Simulation summary

gas-phase dissociative ionization e⁻ + ZnEtPh → ZnEt + Ph⁺ + 2 e⁻ / B2GP-PLYP-D3(BJ)//ωB97X-D3(BJ) (remark: not checked against measurements) / thermochemical threshold energy at 0 K: 11.68 eV
a-InGaZnO₄ (cooling rate 270 K/ps), In atom (bonded to 6 O; 3.86 Å from the defect) at an O vacancy (charge 0; the missing O was bonded to 1 In, 1 Ga and 2 Zn; nearest metals Ga at 1.5 Å, Zn at 1.8 Å, In at 2.3 Å, Zn at 2.6 Å and Ga at 3.4 Å) / r²SCAN (remark: not checked against measurements; a learned potential made the glass; the structure isn't a minimum in HSE06; includes a lasting rearrangement of the glass; with the core hole its sign may differ) / initial-state In 1s binding-energy shift (relative to its element's mean in the defect-free film): 0.45 eV / initial-state In 1s binding-energy shift (relative to the same atom without the defect): 0.58 eV
reaction MoH2Cp2(g) + 7 CH3OH(g) → Mo(s) + 7 CO(g) + 10 CH4(g) / ωB97M(2) with measured sublimation enthalpies (remark: the same calculation in ωB97M-V missed its lab check) / reaction enthalpy at 298 K: -3.87 eV
clean ruthenium (0001) surface, reaction Ru(C6H6)(chd) → C12H13Ru* + H* (by C-H scission; Ru(C6H6)(chd) = (benzene)(1,3-cyclohexadiene)ruthenium) at a full inhibitor layer of acetic acid (bound by AcOH → C2H3O2* + ½ H2; 7.6 per nm²), 1.57 nm² surface unit cell / r2SCAN+rVV10 (remark: not checked against measurements; from a constrained structure, not a true saddle; the inhibitors move aside, over an unknown barrier) / transition-state energy (relative to the separated reactants): 6.43 eV / activation barrier (from the adsorbed state): 6.87 eV / shift of the transition-state energy by the inhibitor (inhibited less uninhibited surface, each at its best site): 9.56 eV
substitutional Ni on Si sites at the Σ11 (113)[11̄0] symmetric tilt grain boundary of fluorite-type CoSi₂, one Si atom replaced by solute per 0.94 nm² of GB, 1.4 Å from the boundary plane / r²SCAN (remark: not checked against measurements) / segregation energy from a substitutional site in bulk CoSi2 (negative if bound): -0.62 eV
graphite (0001), one impact of a neutral 14 eV Ar atom, incident angle 60° (0° = normal), undeflected path 1.74 Å from one C and 1.03 Å from a second, both in the top layer, sample at 0 K, depths referenced to the topmost host atom, negative outward / r2SCAN molecular dynamics (remark: one trajectory, not a mean) / distance from the projectile to its nearest atom (at 1.3 fs): 3.48 Å / distance from the projectile to its nearest atom (at 9.2 fs): 3.27 Å / distance from the projectile to its nearest atom (at 17.1 fs): 3.04 Å / distance from the projectile to its nearest atom (at 25.1 fs): 2.61 Å / distance from the projectile to its nearest atom (at 33.3 fs): 2.27 Å / distance from the projectile to its nearest atom (at 41.9 fs): 2.26 Å
zinc-blende boron arsenide, N interstitial defect / DD-RSH-CAM (remark: a lower state may be missing; this method missed its lab check) / transition level above valence band (+1/0): 0.60 eV / transition level below conduction band (+1/0): 1.19 eV / transition level above valence band (0/-1): 1.04 eV / transition level below conduction band (0/-1): 0.75 eV
adsorbate-free Rh(111), Si atom (in SiH; bonded to H, and to 3 Rh of the surface) of reacted SiH2I2 (split into SiH (on Rh), H (on Rh) and 2 × I (on Rh)), 1.01 nm⁻² coverage / r2SCAN ΔSCF on r2SCAN+rVV10 geometries (remark: not checked against measurements; other products may be lower) / core-level Si 2p3/2 binding-energy shift (relative to Si bonded to 2 H and 2 I in gaseous SiH2I2, after adding the adsorbate-free surface's work function): -3.85 eV / initial-state part of the Si 2p3/2 shift (relative to Si bonded to 2 H and 2 I in gaseous SiH2I2, after adding the adsorbate-free surface's work function): -0.79 eV / final-state (screening) part of the Si 2p3/2 shift (relative to Si bonded to 2 H and 2 I in gaseous SiH2I2, after adding the adsorbate-free surface's work function): -3.06 eV
alpha-quartz silicon dioxide, defect pair of an O vacancy defect and a Ge atom occupying a Si lattice site, in the q = +2 charge state / r²SCAN / Bader charge of O (one atom 2.3 Å from the defect's centre): -1.62 e / Bader charge of Si (one atom 2.3 Å from the defect's centre): 3.23 e / Bader charge of O (one atom 2.4 Å from the defect's centre): -1.62 e / Bader charge of O (one atom 2.5 Å from the defect's centre): -1.63 e / Bader charge of O (one atom 2.7 Å from the defect's centre): -1.33 e / Bader charge of O (one atom 3.1 Å from the defect's centre): -1.38 e
sapphire (aluminium oxide), P atom occupying an O lattice site, charge -1, atom: Al with 5 O at 1.81 to 2.16 Å and 1 P at 2.09 Å, 2.1 Å from the defect / r2SCAN ΔSCF (remark: such values missed their lab check, which had only other elements) / core-level Al 2p binding-energy shift (relative to the perfect crystal): -1.57 eV / initial-state part of the Al 2p shift (relative to the perfect crystal): -1.21 eV / final-state (screening) part of the Al 2p shift (relative to the perfect crystal): -0.36 eV
Pt(111) with adsorbed CH₂CCH₂ / rev-vdW-DF2 / zero-point energy change on adsorption: 0.09 eV / net Bader charge on the adsorbate: 0.00 e / work function change on adsorption (one adsorbate per 1.29 nm²): -0.60 eV / highest harmonic wavenumber of the adsorbate: 3051 cm-1
baddeleyite-type hafnium dioxide, oxygen monovacancy (V_O), threefold O site, neutral, 1e20 defects/cm³ / HSE06 (partly with r2SCAN force constants) + T-matrix and Boltzmann transport (remark: the same calculation in r2SCAN missed its lab check; the host's anharmonic force constants fit less well than usual; a lower structure may have been missed; this charge state may not be the stable one) / mean phonon-defect scattering rate (1.5 THz): 1.8 ns⁻¹ / mean phonon-defect scattering rate (2 THz): 8.2 ns⁻¹ / mean phonon-defect scattering rate (3 THz): 38 ns⁻¹ / mean phonon-defect scattering rate (4 THz): 31 ns⁻¹ / mean phonon-defect scattering rate (6 THz): 41 ns⁻¹ / mean phonon-defect scattering rate (8 THz): 60 ns⁻¹
dissociative ionization of gaseous SiHBr₂I into SiHBr₂ + I⁺ + 2 e⁻ by electron impact / CCSD(T)//ωB97X-D3(BJ) (remark: not checked against measurements) / thermochemical threshold energy at 0 K: 13.28 eV
fluorinated m-ZrO₂(1̄11) with 18.0 F/nm², reaction Zr(C2H5)2* + F* + Zn(C2H5)2(g) → Zr(C2H5)3* + ZnF(C2H5)(g) at a top Zr atom (originally bonded to already come out onto the surface, 6.4 Å from its site, and has 6 F), rebuilt surface structure, A_cell = 1.33 nm² / r2SCAN+rVV10 (remark: not checked against measurements; includes a rearrangement of the surface; the surface has many rebuilt forms, and lower ones may exist; the surface is metastable, as it has a lower form) / reaction energy of the ligand's uptake: 1.58 eV
Si0.5Ge0.5(100)-(2×1), with one H on each dimer atom, after replacing 6.5 H per nm² by Cl, removal of one surface atom as GeCl(g), 1.23 nm² cell / r2SCAN+rVV10 (remark: not checked against measurements; an upper bound; one random arrangement of the alloy) / removal energy (at the easiest site found, with any ligands taken from the surface): 5.09 eV
amorphous ternary oxide containing gallium and zinc in a mole ratio of 1 to 1, Ga atom (neighbours O at 1.82, 1.82, 1.85 and 1.90 Å; nearest metal Zn at 3.07 Å; 4.17 Å from the defect) at an O vacancy holding two H (charge +1; as H2; the missing O was bonded to 2 Ga and 2 Zn; nearest metals Ga at 1.9 Å, Zn at 2.4 Å, Zn at 3.0 Å, Zn at 3.0 Å and Ga at 3.1 Å) / HSE06 on r2SCAN geometries (remark: not checked against measurements; a learned potential made the glass; this method's Ga and In couplings were 30 to 70% too small in two measured radicals; the isotropic part lacks core polarization; this form is never the stable one in HSE06) / isotropic ⁶⁹Ga hyperfine coupling: 55.5 MHz / principal ⁶⁹Ga hyperfine value (smallest in size): 53.4 MHz / principal ⁶⁹Ga hyperfine value (middle in size): 53.6 MHz / principal ⁶⁹Ga hyperfine value (largest in size): 59.6 MHz
pyrite-type rhodium diselenide [Pa3̄], geometry optimized at the r²SCAN level / r2SCAN + Boltzmann transport with a constant relaxation time (remark: this method missed its lab check on Hall coefficients for a constant mean free path) / ordinary weak-field Hall coefficient at 295 K (negative if electron-like): -2.32 ×10⁻¹⁰ m³/C
copper [Fm3̄m], complex of two silicon atoms replacing two copper atoms, 3.66 Å pair in a 108-site cell, parent sites 3.57 Å apart, 4 host atoms common to both first shells / r²SCAN / change in the relaxation volume on pairing: 0.0 Å³ / largest displacement of a host atom: 0.02 Å / Bader charge of Si: 0.10 e / shortest Si-Cu distance: 2.50 Å / displacement of Si off the lattice site: 0.04 Å
SiH2Cl2 adsorbed on bare rutile SnO2(110), coverage 0.78 per nm², intact / r2SCAN+rVV10 (remark: not checked against measurements; depends on the slab's thickness; at best metastable, as a reacted form is lower in r2SCAN+rVV10) / adsorption energy (negative if bound): -1.15 eV
SF₆/Ir(111), clean surface, molecular adsorption, coverage 0.98 nm⁻² / r2SCAN+rVV10 (remark: at best metastable, as a reacted form is lower in r2SCAN+rVV10) / shortest nonbonded distance from adsorbate F to surface Ir: 3.23 Å / largest change in S-F bond length on adsorption: 0.005 Å
reaction C₂H₅* → CH₃* + CH₂* on Si-terminated PtSi(011) (axes b < a < c) / rev-vdW-DF2 (remark: not checked against measurements) / reaction energy (each species adsorbed separately): 0.33 eV
the gas-phase reaction Si(CH3)2(N(CH3)2)2 + Si(CH3)(OSiH3)3 → Si(CH3)3(N(CH3)2) + Si(OSiH3)3(N(CH3)2), second reactant: a molecular model of a methyl; surface modeled: a low-k organosilicate / ωB97M-V//ωB97X-D3(BJ) (remark: not checked against measurements) / activation enthalpy at 298 K (from separated reactants, singlet path): 219.7 kJ/mol
gaseous SiCl2(NEtMe), name: dichloro(ethylmethylamido)silicon / ωB97M-V without VV10//ωB97X-D3(BJ) / dipole moment: 2.95 D
amorphous ternary oxide containing gallium and zinc in a mole ratio of 5 to 1, Ga atom (neighbours O at 1.88, 1.91, 1.96 and 2.04 Å; H at 1.71 Å; nearest metal Ga at 2.89 Å; 1.71 Å from the defect) at an O vacancy holding one H (charge 0; as H on metal; the missing O was bonded to 3 Ga; nearest metals Ga at 1.7 Å, Ga at 1.9 Å, Ga at 2.1 Å, Ga at 3.4 Å and Ga at 3.5 Å) / LAK on r2SCAN geometries (remark: a learned potential made the glass; it may ionize in a larger cell; this form is never the stable one in HSE06) / net s spin on the atom (in its PAW sphere): 0.038 electrons / net p spin on the atom (in its PAW sphere): 0.047 electrons / net d spin on the atom (in its PAW sphere): 0.010 electrons